Computed values

Task: estimate the r2SCAN result for the (100) BeCdSn<sub>2</sub>P<sub>4</sub> surface (space group No. 82) (thickness t = 5.7 Å).
Answer: mean distance to the nearest neighbour 2.293 Å, distance between the film's outermost nuclei 5.228 Å and shortest distance between two atoms 2.080 Å

Task: estimate the optB88-vdW result for Sb<sub>Se</sub> in Ta<sub>3</sub>NbS<sub>7</sub>Se (space group No. 156) (1 in every 4 substituted) (remark: doubtful: it includes the strain energy of another functional's geometry).
Answer: substitution energy 1.97 eV

Q: What does r2SCAN give for Se<sub>Te</sub> in cinnabar-type HgTe (1 in every 12 substituted)?
A: The lattice constant a is 4.678 Å, the lattice constant c is 10.37 Å, the mean distance from the doped site to its 2 nearest neighbours is 2.536 Å and the change in volume per atom is -0.991 %.

Q: What does revPBE+D3(BJ) give for V<sub>Te</sub><sup>0</sup> (site 2 of 4) in BiSbSeTe<sub>2</sub> (space group No. 8) (30-atom cell, μ<sub>i</sub> = μ<sub>i</sub>(pure element)) (remark: doubtful: it includes the strain energy of another functional's geometry)?
A: The formation energy is 1.97 eV.

Task: estimate the SevenNet-l3i5 (machine-learned potential) result for Hf<sub>5</sub>Al<sub>2</sub>C<sub>3</sub> (space group No. 166).
Answer: formation energy -0.79 eV per atom

Q: What does LAK give for a two-dimensional (2D) nanosheet of ZrSn<sub>3</sub>Se<sub>8</sub> (space group No. 164) (thickness 1 layer)?
A: The theoretical band gap is 0.73 eV.

Q: What does PBEsol give for the (010) SnSi<sub>3</sub> surface (space group No. 42) (hydrogen-terminated film, 9.6 Å thick)?
A: The distance between the film's outermost nuclei other than H is 8.296 Å and the shortest distance between two atoms other than H is 2.356 Å.

Q: What does r2SCAN+D3(BJ) give for ZnTe (remark: doubtful: it includes the strain energy of another functional's geometry)?
A: The formation energy is -0.53 eV per atom.
Experiment gives it a formation enthalpy of -30 kcal/mol (298 K).